At the HSE level, As migration by the vacancy mechanism in zinc-blende GaP (F-43m) (path: the lowest for long-range travel, on P's site, paired with a vacancy of P, charge +1) (remark: not checked against measurements) shows a migration energy of 2.81 eV, a migration volume ΔV_m = ∂E_m/∂P of 4.5 Å^3, a strain derivative of the migration barrier for biaxial strain in the (001) plane (tensile positive), minimum over orientations of -154 meV/%, a rate of change of the diffusion barrier with equibiaxial tensile strain in the (001) plane, highest value over orientations of 210 meV/%, a smallest signed change in migration barrier per unit tensile strain over all orientations, uniaxial stress along [110] of -107 meV/% and a maximum strain derivative of the migration barrier over orientations, uniaxial stress along [110] (tensile strain positive) of 133 meV/%. According to r2SCAN on r2SCAN+rVV10 geometries, a C atom (bonded to 2 H and 2 C; one of 2 alike) of intact adsorbed Ru(EtCp)2 on amorphous HfO2 with 6.7 F per nm² (coverage 0.84 per nm²) (remark: one small patch, and a learned potential made the glass; the surface is metastable, as it has a lower form) has a net Bader charge of the carbon atom in the ground state of 0.10 e, a C Bader charge (core-hole state, incl. hole charge) of -1.09 e, an adsorbate's uptake of Bader electrons in response to core ionisation (overstates the charge transfer) of 0.06 and a difference between the highest and lowest initial-state C 1s shifts of like atoms of 0.29 eV.